Computed values

With DFT-PBEsol, we obtain for a Cr substitutional on Ta in TaTe4 (tantalum tetratelluride) (space group Cccm) (substitution level 1/8) (remark: doubtful: the moment doesn't fit the electron count, so bands are partly filled on this k-mesh) a net spin moment of the cell of 1.145 μB and a largest spin moment on one atom of 1.055 μB.
With hybrid DFT (HSE06), we obtain for a neutral Ga vacancy (site 6 of 7) in Ga7P6Sb (space group R3m) (42-atom cell) (remark: doubtful) a net spin moment of the cell of 1 μB and a largest spin moment on one atom of 0.133 μB.
Calculations on a Te substitutional on As in Cs2GeAs2 (space group Ibam) (substitution level 1/12) with DFT (LDA) yield a net spin moment of the cell of 0.999 μB and a largest spin moment on one atom of 0.162 μB.
Calculations on a P substitutional on S in Na2BeS2 (sodium beryllium sulfide) (space group C2/c) (substitution level 1/12) with EV93 yield a net spin moment of the cell of 1.006 μB and a largest spin moment on one atom of 0.325 μB.
With GAM, we obtain for a Cr substitutional on Pt (site 3 of 3) in PtS (platinum(II) sulfide) (space group P42/m) (substitution level 1/16) a net spin moment of the cell of 4.001 μB and a largest spin moment on one atom of 3.724 μB.
With DFT (LDA), we obtain for a Li substitutional on C in SiC2N4 (space group Pn-3m) (substitution level 1/16) a net spin moment of the cell of 3 μB and a largest spin moment on one atom of 1.278 μB.
With DFT (r2SCAN), we obtain for Ba substituting for La (site 2 of 2) in La2YScO6 (space group R3) (1 in 6) a net spin moment of the cell of 1 μB and a largest spin moment on one atom of 0.168 μB.
Calculations on a neutral In monovacancy in Cs2InCrI6 (cesium indium chromium iodide) (space group Fm-3m) (40-atom supercell) with r2SCAN+rVV10 (remark: not the ground state; doubtful: the moment doesn't fit the electron count, so bands are partly filled on this k-mesh) yield a net spin moment of the cell of 12.25 μB and a largest spin moment on one atom of 3.309 μB.
With DFT (LDA), we obtain for a neutral N monovacancy in Cs2LiCoC6N6 (space group Fm-3m) (32-atom supercell) a net spin moment of the cell of 1 μB and a largest spin moment on one atom of 0.841 μB.
Calculations on a neutral Ba monovacancy (4-fold site) in Ba3PtO4 (barium platinum oxide) (space group I4/mmm) (32-atom supercell) with DFT-PBEsol yield a net spin moment of the cell of 2.001 μB and a largest spin moment on one atom of 0.291 μB.
Calculations on Co2S25 (space group P1) (close pair) with DFT (LDA) yield a net spin moment of the cell of 2.001 μB and a largest spin moment on one atom of 1.520 μB.
Calculations on V substituting for Te in KTeOF3 (space group P21) (1 in 4) with TASK yield a net spin moment of the cell of 1 μB and a largest spin moment on one atom of 1.133 μB.
With DFT-PBEsol, we obtain for an Ag substitutional on Mn in HMnNiO3 (space group Cmc21) (substitution level 1/4) (remark: doubtful: the moment doesn't fit the electron count, so bands are partly filled on this k-mesh) a net spin moment of the cell of 3.199 μB and a largest spin moment on one atom of 3.105 μB.
With rVV10, we obtain for Zn substituting for Cu in orthorhombic CuGeO3 (space group Pmma) (1 in 6) (remark: not the ground state) a net spin moment of the cell of 5 μB and a largest spin moment on one atom of 0.642 μB.
Calculations on a Sn substitutional on Si in CuSiO3 (copper metasilicate) (space group Pmma) (substitution level 1/6) with DFT (r2SCAN) (remark: not the ground state) yield a net spin moment of the cell of 6 μB and a largest spin moment on one atom of 0.719 μB.
With DFT (LDA), we obtain for S substituting for Cl (site 3 of 3) in a sheet of VNICl3 (8.33% S) a net spin moment of the cell of 1.002 μB and a largest spin moment on one atom of 0.283 μB.
With HLE17, we obtain for Co substituting for Si in K2NiF4-type Ca2SiO4 (space group I4/mmm) (1 in 5) a net spin moment of the cell of 2.999 μB and a largest spin moment on one atom of 2.300 μB.
With DFT (r2SCAN), we obtain for a Re substitutional on Al in rhombohedral LAO (space group R-3c) (substitution level 1/8) a net spin moment of the cell of 2 μB and a largest spin moment on one atom of 1.132 μB.
Calculations on a vanadium substitutional on U in K2UO4 (potassium uranate) (space group I4/mmm) (substitution level 1/5) with PBEsol+U yield a net spin moment of the cell of 1 μB and a largest spin moment on one atom of 0.132 μB.
Calculations on Ag substituting for Cd (site 2 of 3) in Cd3PI3 (space group Pm) (1 in 12) with DFT-PBEsol yield a net spin moment of the cell of 0.958 μB and a largest spin moment on one atom of 0.245 μB.
Calculations on an Ag substitutional on Y in β-yttrium pyrosilicate (space group C2/m) (substitution level 1/6) with r2SCAN-L yield a net spin moment of the cell of 2 μB and a largest spin moment on one atom of 0.723 μB.
Calculations on a neutral Ni monovacancy in PtPdNi2 intermetallic (space group P4/mmm) (32-atom supercell) with DFT (r2SCAN) (remark: doubtful) yield a net spin moment of the cell of 18.22 μB.
Calculations on an Al substitutional on Ta in M-type yttrium tantalate (substitution level 1/4) with MS1 yield a net spin moment of the cell of 2 μB and a largest spin moment on one atom of 0.627 μB.
Calculations on an Au substitutional on Ge in pyrite-type GeN2 (space group Pa-3) (substitution level 1/8) with DFT (r2SCAN) yield a net spin moment of the cell of 0.999 μB and a largest spin moment on one atom of 0.366 μB.